{"formula": "Cu3S2Sc3Se4", "sg": "Cm", "xc": "MACE-MPA-0 (machine-learned potential)", "ΔEf [eV atom⁻¹]": -1.16}
{"formula": "MoPt4Rh4", "sg": "I4/mmm", "case": "(100) surface plane, t_film = 12.2 Å", "xc": "DFT-PBEsol", "electron work function [eV]": 5.18}
{"formula": "AgGa2La8", "sg": "P-1", "case": "neutral Ga self-interstitial, 33-site supercell, all Δμ = 0 relative to the elemental phases", "xc": "OFR2", "remark": "doubtful: it includes the strain energy of another functional's geometry", "ΔEf [eV]": -0.67}
{"formula": "NaCuClI", "sg": "P3m1", "case": "neutral Na interstitial, 36-atom cell, from the pure elements", "xc": "DFT-PBEsol", "ΔEf [eV]": 0.29}